DFT results

Calculations on orthorhombic Ti$_{2}$V$_{5}$W$_{5}$Cd$_{6}$ [Pmm2, #25] with r²SCAN yield a calculated band-gap energy of 0.00 eV.
Calculations on monoclinic Ca$_{2}$AgCd$_{3}$As$_{4}$ [Pm, #6] with r²SCAN yield a bulk modulus K of 56 GPa.
With r²SCAN, we obtain for a (11$\bar{1}$) slab of monoclinic MgAs$_{2}$O$_{6}$ [C2/c, #15] a γ$_{surf}$ of 0.73 J/m².
With r2SCAN with the RPA's correction, we obtain for CsCl-type MgPd [Pm-3m] a RPA-corrected average energy of a set of vacancies of 1.27 eV.
With r2SCAN+rVV10, we obtain for a (11$\bar{8}$) slab of monoclinic CuMgZnTe$_{3}$ [C2/m, #12] an E$_{vac}$ − E$_{F}$ of 5.02 eV.
With HSE, we obtain for MgCdO2 [I-42d] a volume of 13.8 A^3/atom.
With r²SCAN, we obtain for tetragonal K$_{2}$PdSi$_{5}$S$_{12}$ [I4/mcm, #140] a heat of formation of -0.92 eV/atom.
Calculations on ScTe2 [P-3m1] with r2SCAN+D4 yield an energy of exfoliation of 19.6 meV Å⁻² and an exfoliation energy E$_{exf}$ (dispersion term omitted) of 9.3 meV Å⁻².
Calculations on orthorhombic TaNi$_{2}$Ru [Cmcm, #63] with r²SCAN yield a ρ of 12.90 g/cc, an energy above the lowest-energy combination of other phases of -1 meV per atom, a cohesive energy E$_{c}$ of 6.18 eV/atom and a DOS(E$_{F}$) of 0.61 per eV per atom.
Calculations on triclinic La$_{8}$Sc$_{7}$HfO$_{24}$ [P$\bar{1}$, #2] with r²SCAN yield a shear modulus μ of 82 GPa and an E of 211 GPa.
Calculations on cubic calcium orthotellurate [Ia$\bar{3}$, #206] with HSE yield a calculated band-gap energy of 3.44 eV.
With r2SCAN+rVV10, we obtain for cubic K$_{7}$Hg$_{4}$TlTe$_{4}$ [P$\bar{4}$3m, #215] a heat of formation of -0.81 eV/atom.
Calculations on monoclinic Ca$_{5}$EuMn$_{2}$N$_{6}$ [Pm, #6] with r²SCAN yield a calculated band-gap energy of 0.00 eV.
With r2SCAN+rVV10, we obtain for monoclinic AgInHfS$_{4}$ [P2/m, #10] a net spin moment of 0.00 μB per atom.
Calculations on orthorhombic ScZrRu$_{4}$Al$_{4}$ [Cmmm, #65] with r²SCAN yield a bulk modulus K of 178 GPa.
Calculations on monoclinic HgBe$_{7}$Te$_{8}$ [C2, #5] with r2SCAN+rVV10 yield a heat of formation of -0.40 eV/atom.